* amorphous HfO2 with 6.7 OH per nm², reaction GeH4 → GeH3* + H* (with the H going to the surface's O), 1.19 nm² cell: ωB97M-V//r2SCAN+rVV10 (remark: r2SCAN+rVV10 missed its lab check on barriers; one patch of a glass that a learned potential made; other bonds change too) activation barrier from the adsorbed state 1.10 eV, ETS relative to the separated reactants 0.64 eV
* amorphous oxide with a metal composition of In:Ga:Zn = 1:3:6, O atom (bonded to 1 In and 2 Zn; to 1 In and 3 Zn without the defect; 3.80 Å from the defect) at interstitial H (charge +1; as a hydroxyl; nearest metals Zn at 2.5 Å, In at 2.5 Å, Zn at 2.8 Å, In at 2.8 Å and Zn at 2.8 Å): HSE06 on r2SCAN geometries (remark: such values missed their lab check; a learned potential made the glass) ¹⁷O quadrupole coupling constant (C_Q) 4.82 MHz
* a-Si₃N₄ with 4.3 NH₂/nm² and 4.3 NH/nm², reaction [C2H3O2]* + MoO2(acac)2 → acac* + [C2H3O2]MoO2(acac) (MoO2(acac)2 = bis(acetylacetonato)dioxomolybdenum) at a full inhibitor layer of acetic acid (bound by AcOH + NH2* → C2H3O2* + NH3; 4.3 per nm²), less one molecule per cell,, 1.16 nm² cell, gas at 10 Pa: transition-state theory on optB88-vdW//r2SCAN+rVV10 (remark: not checked against measurements; a higher saddle may lie on the way; a structure isn't fully relaxed; crowded by its periodic images; from a constrained structure, not a true saddle; its edge-sharing tetrahedra may be unusually reactive; one patch of a glass that a learned potential made; the slab has a lower form; with estimated vibrations) log10 of net reaction events per site per second at 150 °C, disregarding competing reactions -29.4, log10 of net reaction events per site per second at 250 °C, disregarding competing reactions -24.2, log10 of net reaction events per site per second at 350 °C, disregarding competing reactions -21.0
* aqueous conversion of [WO(C3H4O3)(OH)2(H2O)] (distorted octahedral, singlet, ligand bound by 1 alcohol O and 1 carboxyl O) to [WO2(C3H5O3)(OH)(H2O)] (octahedral, singlet, ligand bound by 1 alcohol OH and 1 carboxyl O, protonated at coordinated alcohol O), balanced by liquid water; ligand, in any protonation state: L-lactate: LC-ωPBE-D3(BJ)/SMD//B3LYP-D4 with no outer waters (remark: not checked against measurements) standard Gibbs energy change at 25 °C 12.1 kJ mol⁻¹
* Si3Ge (P-4m2) with Al on 0.694% of the Si sites (2.5×10²⁰ cm⁻³), ordered alloy, periodic array of neutral dopants, site beside 2 Si and 2 Ge, at the undoped r2SCAN lattice, site symmetry mm2, no spin-orbit coupling: LAK on r2SCAN geometries (remark: not checked against measurements; another form is close in energy, and other methods may prefer it) doping-induced shift of the lowest sublevel of the split valence band edge -0.254 eV, spectral weight of the lowest sublevel of the split valence band edge 7 %, dopant-induced energy shift of the second-lowest-lying state split from the valence-band edge 0.062 eV, second-lowest-sublevel spectral weight of the split valence band edge Ev 91 %
* reaction NH3* → NH2* + H* on Ru(0001) precovered with 1.3 dmbd per nm², 1.59 nm² cell, dmbd: 2,3-dimethylbutadiene: harmonic transition-state theory on RPBE//rev-vdW-DF2 (remark: any barrier to entering the layer is left out) log10 of the reactive sticking probability at 300 °C, assuming no blocking by the layer -8.8
* cyclo[CH(O)CH₂CH₂CHCHCH]_ad + O_ad → cyclo[CCHCH(O)CH₂CH₂CH]_ad + OH_ad on the (110) surface of W: r2SCAN+rVV10//rev-vdW-DF2 (remark: not checked against measurements) ΔEr (each adsorbed species calculated separately) 0.71 eV
* the reaction Ru(CH3CH(CH2)CH3)Cl3* → Ru(CH3C(CH2)CH3)Cl3* + H* on Al-terminated RuAl(100): rev-vdW-DF2 (remark: the barrier may be too low, as DFT didn't follow the whole path) breaking C-H bond distance at the TS 1.77 angstrom, transition-state imaginary-mode wavenumber with immobile slab atoms, sign dropped 178 cm^-1, net atomic Bader charges summed over the adsorbate in the transition state -2.17 e, ΔZPE‡ (forward) -0.09 eV
* (101) twin interface in beta-Ga₂O₃: GGA-PBEsol (remark: not checked against measurements) specific grain boundary energy 0.252 J/m²
* W at the bcc Mo Σ11 (113)[11̄0] symmetric tilt boundary, most stable site, one solute atom per 0.99 nm²: r2SCAN meta-GGA shortest W–Mo interatomic distance involving the solute 2.67 angstrom, Bader charge of solute W -0.14 e, V_Voronoi of the W solute 15.6 Å3
* reaction 1/2 Co2(CO)8(g) + 2/3 Si3H8(g) → CoSi2(s) + 4 CO(g) + 8/3 H2(g): ωB97M(2) with measured sublimation enthalpies and rev-vdW-DF2's formation energy of the solid (remark: the same calculation in ωB97M-V missed its lab check) heat of reaction at 298 K (ΔH) 2.22 eV
* magnesium–tungsten neutral-atom pair in isolation, lowest electronic state found, head-on collision, by centre-of-mass energy: scalar-relativistic r2SCAN (remark: not checked against measurements) minimum approach distance at an energy of 300 eV 0.764 angstrom, minimum approach distance at an energy of 1000 eV 0.540 angstrom, minimum approach distance at an energy of 3000 eV 0.3733 angstrom
* bare Cu(111) surface, HfI4 adsorbed on a full inhibitor layer of butanethiol (bound by BuSH → C4H9S* + ½ H2; 6.1 per nm²), less one molecule per cell,, 1.48 nm² cell: r2SCAN+rVV10 minimum interatomic distance between I of the adsorbed molecule and H of the inhibitor layer 3.13 angstrom, height of the precursor's Hf relative to the undisturbed layer's topmost non-H atom 2.0 angstrom, net QTAIM (Bader) charge of the adsorbed species 0.00 e
* amorphous oxide with a metal composition of In:Ga:Zn = 2:1:1, O atom (bonded to 1 In, 1 Ga and 2 Zn at 1.84 to 2.33 Å), defect-free, quenched sample 2: r2SCAN meta-GGA (remark: such values missed their lab check; a learned potential made the glass; the sign means little, as η is near 1) ¹⁷O quadrupole coupling constant (C_Q) 2.57 MHz, asymmetry parameter η of the electric field gradient tensor 0.94
* cubic Si(210) [Fd3̄m, No. 227], 18.2 Å slab, relaxed in the 1×1 cell, cut between atomic planes 0.61 Å apart, for the Si atom 1.04 Å below the outermost atom: r2SCAN meta-GGA outward displacement from the ideal bulk position 0.05 angstrom, magnitude of the lateral shift from the unrelaxed bulk position 0.30 angstrom, net Bader charge -0.04 e, minimum Si-Si distance 2.348 angstrom
* Langmuir–Hinshelwood reaction between Al(N(CH₃)₂)2* and RhCl(PF₃)₂* yielding Al(N(CH₃)₂)2Cl* and Rh(PF₃)₂* on the Al/Rh-terminated RhAl(110) slab: RPBE//rev-vdW-DF2 (remark: only an estimate, as no saddle converged; further bonds break past the saddle) transition-state energy relative to the separately adsorbed reactants 1.54 eV